Calculated properties

trigonal Au7Ag2 (space group P-31m), neutral V(Au) (next to 2 Ag and 10 Au), 27 atoms per supercell
functional: WC
remark: doubtful
DOS within ~0.4 eV of E_F: 0.328 states/eV per atom